## gas-phase reaction PH2(OMe) → PH2 + OMe
PBE0-D3(BJ) results
reactant P-O distance to the leaving group: 1.635 Å
Wiberg-Mayer bond order to the leaving group (total): 0.86
relaxed bond stiffness (inverse compliance) of the bond being cleaved: 438 N/m
Bader charge of the leaving ligand in the reactant: -0.76 e
non-ZPE-corrected dissociation energy to fragments in their unrelaxed geometries: 338 kJ/mol

## hydroxylated bixbyite In$_2$O$_3$(111) surface with 3.4 bridging OH groups per nm², surface O atom (bonded to In, and to Mo of the adsorbate; 0.8 Å above the adsorbate-free surface's top heavy atom) beside the adsorbed product of the step O-H* + MoO2Cl2 → O-MoO2Cl* + HCl, coverage = 0.56/nm2
r2SCAN+rVV10 results
remark: the product may have lower forms
O-In bond distance: 2.29 Å
substrate–adsorbate bond distance d(O–Mo): 1.72 Å

## bare C54-TiSi2(001), F atom (bonded to Mo) of intact adsorbed MoF6, coverage 0.64 per nm²
PBEsol ΔSCF on r2SCAN+rVV10 geometries results
remark: its lab check passed, but had no case like this; the thin slab distorts; the surface is metastable, as it has a lower form; partly dissociated, with a bond stretched by over 18%; at best metastable, as a reacted form is lower; a bond of the surface opens
F 1s binding energy (referenced to the Fermi level, calibrated to one measured line): 683.68 eV

## the reaction SiH2F* → SiH2* + F* on Si-terminated tetragonal WSi2(112)
r2SCAN+rVV10//rev-vdW-DF2 results
remark: not checked against measurements
ΔE$_{rxn}$ (species adsorbed separately): -0.66 eV

## amorphous InGaZnO4, O atom (bonded to 1 In and 2 Ga; 3.51 Å from the defect) at interstitial H (charge -1; as a hydroxyl; nearest metals Ga at 2.6 Å, Zn at 2.6 Å, Zn at 2.8 Å, In at 2.9 Å and In at 3.1 Å)
DFT (r2SCAN) results
remark: such values missed their lab check; a learned potential made the glass; metals trap two of the electrons, and in HSE06 such forms are almost never as stable as charge +1
¹⁷O quadrupolar coupling constant C_Q: 4.61 MHz
quadrupole asymmetry parameter η: 0.55

## Ta_2 on Ru(0001)-(2×2)-O (0.25 ML, hcp sites), lowest-energy isomer located, incl. any surface reaction
RPBE results
remark: the same calculation in r2SCAN+rVV10 missed its lab check; it reacts with the surface, and a lower structure may well be missing
average adatom–adatom binding energy per atom of the cluster, isolated-adatom reference (positive = attractive): 1.02 eV
formation energy per atom with respect to bulk metal: -1.64 eV
average energy per atom needed to remove all atoms of the cluster from the surface to vacuum as free atoms: 9.12 eV

## •GeO_3 dangling-bond defect in the near-interface region of a nitrided GeO$_2$/Ge(001) stack, depth 5.1 Å in a-GeO$_2$ from interface 1, Fermi level at the Ge valence-band maximum, referenced to H$_2$ molecules
HISS results
remark: one site in one model; not checked against measurements
ΔE$_f$ (q = 0) from the H-terminated site: 1.45 eV
ΔE$_f$ (q = -1) from the H-terminated site: 2.16 eV

## 4H-SiC, tantalum incorporated on the silicon sublattice, k configuration on the Si sublattice, M(q = 0) = 1 μ_B, M(q = -1) = 2 μ_B
DFT (r2SCAN) results
remark: one charge would lose its carrier to a band; such values missed their lab check
PL FWHM (0 K, hole capture, initial charge -1): 0.30 eV

## a-In–Ga–Zn–O with cation ratio In:Ga:Zn = 2:3:1, O atom (neighbours Ga at 1.83 Å (which has 4 O), Ga at 1.94 Å (5 O), Zn at 2.25 Å (5 O), In at 2.38 Å (6 O); 2.39 Å from the defect) at an O vacancy (charge +2; the missing O was bonded to 2 Ga and 1 Zn; nearest metals Zn at 1.6 Å, Ga at 2.4 Å, Ga at 2.7 Å, Zn at 3.5 Å and Ga at 3.5 Å)
DFT (r2SCAN) results
remark: such values missed their lab check; a learned potential made the glass
¹⁷O quadrupolar coupling constant C_Q: -3.12 MHz
quadrupole asymmetry parameter η: 0.83

## GaAs (F-43m, No. 216), antimony at a substitutional arsenic site at the extrinsic stacking fault on the (111) plane, charge state 0
HSE06 on r2SCAN geometries (VASP) results
remark: not checked against measurements
ΔE$_{seg}$ (site adjacent to the fault plane, nearest position, negative = segregation favored): -0.008 eV
segregation energy at the lowest-energy site near the fault (negative = bound): -0.015 eV

## pristine (0001) facet of α-phase Al$_2$O$_3$, Al atom (in C2H5Al; bonded to C, and to 3 O of the surface) of reacted AlEt3 (split into C2H5Al (on O) and 2 × C2H5 (on Al)), coverage = 0.73/nm2
r2SCAN ΔSCF on r2SCAN+rVV10 geometries results
remark: not checked against measurements; other products may be lower
XPS chemical shift of Al 2p3/2 relative to aluminum bonded to 3 C in gaseous triethylaluminum (TEA): -0.17 eV
initial-state part of the Al 2p3/2 shift (relative to Al bonded to 3 C in gaseous AlEt3): 0.70 eV
final-state (screening) part of the Al 2p3/2 shift (relative to Al bonded to 3 C in gaseous AlEt3): -0.87 eV

## a-In–Ga–Zn–O with cation ratio In:Ga:Zn = 1:3:2, In atom (neighbours O at 2.02, 2.05, 2.07 and 2.08 Å; H at 2.25 Å; nearest metal Zn at 2.88 Å; 2.25 Å from the defect) at interstitial H (charge 0; as H on metal; nearest metals In at 2.2 Å, Ga at 2.7 Å, Ga at 2.9 Å, Zn at 3.0 Å and Zn at 3.0 Å)
LAK on r2SCAN geometries results
remark: a learned potential made the glass; the isotropic part lacks core polarization; this form is never the stable one in HSE06
A$_{iso}$(¹¹⁵In): -350 MHz
¹¹⁵In A-tensor principal value (smallest by absolute value): -335 MHz
middle eigenvalue of the In-115 hyperfine matrix (ordered by magnitude): -357 MHz
largest-magnitude principal value of the ¹¹⁵In hyperfine tensor: -358 MHz

## gaseous CH3CF3, name: 1,1,1-trifluoroethane
binary-encounter-Bethe (BEB) theory on Hartree-Fock orbitals with an ωB97M-V threshold results
remark: not checked against measurements
k$_{iz}$ (Maxwellian, T$_e$ = 2 eV): 1.4e-17 m³/s
k$_{iz}$ (Maxwellian, T$_e$ = 3 eV): 2.5e-16 m³/s
k$_{iz}$ (Maxwellian, T$_e$ = 5 eV): 3.1e-15 m³/s
k$_{iz}$ (Maxwellian, T$_e$ = 10 eV): 2.6e-14 m³/s

## otherwise H-covered Si(001)-2×1, band of the rock of SiH2 bonded to C and Ge (mixed with the rock of CH3 bonded to Si; one mode per cell) at the reacting site after the step SiH3CH3(g) → SiH2CH3* + H* (at the two atoms of one dimer (bare Ge and bare Ge)), 2.4 nm² cell
DFT-PBEsol results
remark: not checked against measurements; the product may have lower forms
IR band intensity per simulation cell (electric field along the surface normal): 0.8 km/mol

## a-In–Ga–Zn–O with cation ratio In:Ga:Zn = 1:1:4, O atom (neighbours Zn at 1.92 Å (which has 4 O), Zn at 1.95 Å (4 O), In at 2.15 Å (6 O); 2.3 Å from the defect) at an O vacancy (charge +2; the missing O was bonded to 2 In, 1 Ga and 1 Zn; nearest metals In at 1.9 Å, Zn at 2.0 Å, Ga at 2.4 Å, In at 2.6 Å and Zn at 3.2 Å)
DFT (r2SCAN) results
remark: such values missed their lab check; a learned potential made the glass
¹⁷O quadrupolar coupling constant C_Q: 5.22 MHz
quadrupole asymmetry parameter η: 0.79

## Si$_{0.5}$Ge$_{0.5}$(100) with 13.1 O atoms per nm² adsorbed onto its 2×1 phase of doubly H-occupied dimers (one H on each atom), reaction H2O(g) → O(surface) + H2(g), in-plane supercell area: 1.23 nm2
HSE06//r2SCAN+rVV10 results
remark: r2SCAN+rVV10 missed its lab check on metals; a rebuilt layer, which a real surface needn't reach; one random arrangement of the alloy
mean energy change of the reaction on going from zero to this coverage: -1.08 eV

## PH$_3$* on Co(0001)
optB88-vdW//rev-vdW-DF2 results
remark: the same calculation in rev-vdW-DF2 missed its lab check; some starts fell apart, so it may be short-lived
adsorption energy E$_{ads}$ (negative = bound): -1.31 eV

## gas-phase dissociative ionization e⁻ + BMe2F → BMe2 + F⁺ + 2 e⁻
PBE0-D3(BJ)//ωB97X-D3(BJ) results
remark: not checked against measurements
minimum energy thermochemically required for the reaction at 0 K: 24.54 eV

## monoclinic Ga$_2$O$_3$, carbon incorporated on the oxygen sublattice complexed with zinc incorporated on the gallium sublattice, charge +3, at a 4-fold site of Ga and a 3-fold site of O, C1 symmetry, local vibrational mode: the 2nd highest of 3
DFT (r2SCAN) results
remark: its lab check passed, but had no case like this
harmonic isotope shift ν(¹³C) − ν(¹²C) for substitution of the defect C atom: -38.5 cm^-1

## ZrIrSn (P-62m, No. 189), structure optimized with r2SCAN
DFT (r2SCAN) results
product of bulk resistivity and electron mean free path for current along a, with constant mean free path: 389 ×10⁻¹⁶ Ω m²
ρ₀λ product along c (constant mean free path approximation): 14.3 ×10⁻¹⁶ Ω m²
ρλ (constant λ, from direction-averaged σ): 40.0 ×10⁻¹⁶ Ω m²

## β-SiB$_3$
rev-vdW-DF2 results
remark: not checked against measurements
harmonic formation free energy at 200 °C: -0.041 eV per atom
harmonic formation free energy at 300 °C: -0.041 eV per atom
harmonic formation free energy at 400 °C: -0.041 eV per atom

## amorphous SiO$_2$ with 4.1 OH/nm², reaction O-H* + Hf(NMe2)4 → O-Hf(NMe2)3* + HNMe2 (Hf(NMe2)4 = tetrakis(dimethylamido)hafnium) at a full inhibitor layer of butyl(dimethylamino)dimethylsilane (bound by SiMe2(nBu)(NMe2) + H* → SiC6H15* + C2H7N; 2.1 per nm²), in-plane cell area 1.45 nm², pressure of the gas 10 Pa
transition-state theory on optB88-vdW//r2SCAN+rVV10 results
remark: not checked against measurements; from a constrained structure, not a true saddle; one patch of a glass that a learned potential made; the slab has a lower form; the true top may be higher; with estimated vibrations
lg(r$_{net}$ / s⁻¹) per site, competing pathways excluded, T = 150 °C: -6.1
lg(r$_{net}$ / s⁻¹) per site, competing pathways excluded, T = 250 °C: -6.0
lg(r$_{net}$ / s⁻¹) per site, competing pathways excluded, T = 350 °C: -5.9

## Mo (Im-3m, No. 229), Mo-site Mg at an edge dislocation with b ∥ ⟨100⟩, Burgers vector b = ⟨100⟩, ξ = ⟨011⟩, glide on (011), linear defect density of 1 per 8.9 Å
RPBE on PBEsol geometries results
remark: the same calculation in r2SCAN missed its lab check in other metals
binding energy to the dislocation (positive = attractive): 0.88 eV

## a free-standing (100) film of 6 cation layers cut from rutile (P42/mnm) TiO2, 2×2 cell, with 3 × (O replaced by NH) on each face per 54 Å² cell
LDA on r2SCAN+rVV10 geometries results
remark: not checked against measurements
surface energy σ (mean of both faces, relative to the crystal and free NH3 and H2O at 0 K): 1.95 J m⁻²
substitution energy relative to the clean slab, per O replaced by NH, with NH$_3$ as reactant and H$_2$O as by-product (negative if exothermic): 0.991 eV

## Ir(211): cyclo[CH(O)CHCHCHCHCH]* → cyclo[CCHCH(O)CHCHCH]* + H*
rev-vdW-DF2 results
remark: this method missed its lab check
activation energy from the adsorbed reactant: 0.79 eV

## the gas-phase oxidative addition RhCl(PF3)2 + H2 → RhH2Cl(PF3)2
transition-state theory with Eckart tunneling on ωB97M-V//ωB97X-D3(BJ) results
remark: this method missed its lab check on rates; in ωB97M-V at 300 °C it's limited by collisions, so only an upper bound; overstated, as the saddle lies below the reactants; may be far slower at low pressure
log10 per-collision reaction probability (HPL, 100 °C): 0.0
log10 per-collision reaction probability (HPL, 200 °C): -0.1
log10 per-collision reaction probability (HPL, 300 °C): -0.3
log10 per-collision reaction probability (HPL, 400 °C): -0.7

## RhSi (Pnma), (201) surface, outer planes as cut: Rh/Rh/Si/Si at depths of 0.0/0.2/0.3/1.2 Å, axes: 5.6 × 3.1 × 6.4 Å
optB88-vdW//rev-vdW-DF2 results
remark: not checked against measurements
surface energy σ (at mid-range chemical potentials): 2.48 J m⁻²

## Al (Fm-3m, No. 225), (111) cleavage through a layer of substitutional Mn on Al sites, manganese sheet concentration 3.63/nm², equivalent to 1 in every 4 primitive planar cells, neutral supercell, split at an interlayer distance of 2.30 Å
DFT (r2SCAN) results
maximum local magnetic moment at a rigid opening of 2.2 Å: 3.63 μB
largest local moment μ$_{max}$ in the unrelaxed, widely separated halves: 3.63 μB

## gaseous CuCl2, name: copper dichloride
B2GP-PLYP-D3(BJ)//ωB97X-D3(BJ) results
vertical ionization energy: 10.41 eV

## gas-phase ion-pair formation e⁻ + CF3OCF=CF2 → CF2CFO⁻ + CF3⁺ + e⁻, parent molecule: perfluoro(methyl vinyl ether)
PBE0-D3(BJ)//ωB97X-D3(BJ) results
remark: not checked against measurements
minimum energy thermochemically required for the reaction at 0 K: 9.34 eV

## Ge(GeH$_3$)$_2$(OH)-H oxidation at the Ge-H bond (Ge cluster model, oxidant: AcOOH, solvent: water), oxidation by a one-step mechanism, 1 mol dm⁻³ etchant, 3 explicit water molecules added
LC-ωPBE-D3(BJ)/SMD//B3LYP-D4 results
remark: this method missed its lab check; B3LYP-D4 and ωB97M-V disagree, so the saddle may be misplaced; ωB97M-V's barriers for Ge and SiGe are far above those from measured etch rates
Gibbs free energy barrier at 25 °C (largest rise from the reactants or any preceding minimum): 133.0 kJ/mol
log10 of the per-bond transition state theory rate in s⁻¹ at 25 °C in 1 M etchant: -10.5

## SiMe3(NHSiMe3) adsorbed on hydroxylated wurtzite ZnO(10-10), with 3.0 terminal OH, 3.0 bridging OH and 3.0 H2O per nm², coverage 0.75 per nm², intact
r2SCAN+rVV10 results
Q$_{Bader}$(adsorbate), net: 0.05 e
change in vacuum level on adsorption: -0.16 eV